Computed values

PBE run on AgCs2F6Y [Fm-3m], under biaxial strain of +1.5% in the (110) plane finished: density ρ = 4.567 g/cm^3, average nearest-neighbor distance = 2.436 angstrom, minimum distance from Ag to its nearest neighbors = 2.504 angstrom, longest Ag bond length in the first coordination shell = 2.577 angstrom, strain along the (110) plane normal = -1.665 %
PBE run on HfNbO6Pb2 [P4/mmm] finished: density ρ = 9.286 g/cm^3, average nearest-neighbor distance = 2.219 angstrom, cell length a = 4.116 angstrom, unit cell dimension c = 8.251 angstrom, ⟨dNN⟩ (Nb site, 6-fold coordination) = 2.048 angstrom
PBE run on dhcp palladium [P6_3/mmc] finished: density ρ = 11.53 g/cm^3, average nearest-neighbor distance = 2.781 angstrom, cell length a = 2.781 angstrom, unit cell dimension c = 9.158 angstrom, ⟨dNN⟩ (Pd site, 12-fold coordination) = 2.788 angstrom; vs lab value: Pd (Fm-3m): density 12 g/cm³ (at STP)
r2SCAN run on sodium disulfide [P-62m], pressure: 6 GPa finished: density ρ = 2.383 g/cm^3, average nearest-neighbor distance = 2.420 angstrom, shortest Na–X distance (X any atom) = 2.698 angstrom; vs lab value: NaS (α, Na2O2 type, P-62m) at ambient pressure: density 2.01 g/cm³
PBE run on 2H-Si0.5Ge0.5 finished: density ρ = 3.812 g/cm^3, average nearest-neighbor distance = 2.420 angstrom, cell length a = 3.944 angstrom, unit cell dimension c = 6.513 angstrom, shortest Si–X distance (X any atom) = 2.420 angstrom
r2SCAN run on InMg [Pm-3m] finished: density ρ = 5.066 g/cm^3, average nearest-neighbor distance = 3.094 angstrom, cell length a = 3.573 angstrom, ⟨dNN⟩ (In site, 8-fold coordination) = 3.094 angstrom
r2SCAN run on Al2BP3 [P3m1] finished: density ρ = 2.483 g/cm^3, average nearest-neighbor distance = 2.172 angstrom, cell length a = 3.653 angstrom, unit cell dimension c = 9.124 angstrom, ⟨dNN⟩ (Al site, 4-fold coordination) = 2.312 angstrom
r²SCAN+D3(BJ) run on NbSe8W3 [Pmm2] finished: density ρ = 8.476 g/cm^3, average nearest-neighbor distance = 2.537 angstrom, cell length a = 3.340 angstrom, b = 12.94 angstrom, unit cell dimension c = 5.784 angstrom, ⟨dNN⟩ (W site, 6-fold coordination) = 2.537 angstrom
r2SCAN run on Al2O6ScY [P-3m1] finished: density ρ = 4.264 g/cm^3, average nearest-neighbor distance = 1.921 angstrom, cell length a = 3.334 angstrom, unit cell dimension c = 11.48 angstrom, ⟨dNN⟩ (Sc site, 6-fold coordination) = 2.153 angstrom
PBE+D3(BJ) run on zirconium monochloride [F-43m] finished: density ρ = 4.494 g/cm^3, average nearest-neighbor distance = 2.477 angstrom, cell length a = 5.721 angstrom, shortest Zr–X distance (X any atom) = 2.477 angstrom
PBE run on CoO6Pb2Re [I4/m] finished: density ρ = 9.791 g/cm^3, average nearest-neighbor distance = 2.085 angstrom, cell length a = 5.556 angstrom, unit cell dimension c = 8.303 angstrom, ⟨dNN⟩ (Pb site, 12-fold coordination) = 2.840 angstrom
r2SCAN run on Ni3Cu3InSn [Pmm2] finished: density ρ = 8.327 g/cm^3, average nearest-neighbor distance = 2.432 angstrom, cell length a = 2.978 angstrom, b = 7.407 angstrom, unit cell dimension c = 5.426 angstrom, mean distance between the Cu site and its first-shell neighbors = 2.700 angstrom
PBEsol run on MnAlF5 [Immm] finished: density ρ = 3.455 g/cm^3, average nearest-neighbor distance = 1.828 angstrom, cell length a = 3.595 angstrom, b = 6.266 angstrom, unit cell dimension c = 7.550 angstrom, ⟨dNN⟩ (Mn site, 2-fold coordination) = 1.990 angstrom; vs lab value: MnAlF5 (Ama2): density 3.52 g/cm³ (pycnometry)
PBE run on CsFeSe2 [Immm], AFM stacking of FM (100) layers finished: density ρ = 4.299 g/cm^3, average nearest-neighbor distance = 2.673 angstrom
PBEsol run on CuGaSeTe [P3m1] finished: density ρ = 5.850 g/cm^3, average nearest-neighbor distance = 2.430 angstrom, cell length a = 4.075 angstrom, unit cell dimension c = 6.709 angstrom, ⟨dNN⟩ (Cu site, 4-fold coordination) = 2.453 angstrom
PBEsol run on Ta2B [P-3m1] finished: density ρ = 14.43 g/cm^3, average nearest-neighbor distance = 2.239 angstrom, cell length a = 3.147 angstrom, unit cell dimension c = 5.001 angstrom, ⟨dNN⟩ (B site, 6-fold coordination) = 2.239 angstrom; vs lab value: Ta2B (I4/mcm): density 15.16 g/cm³ (X-ray)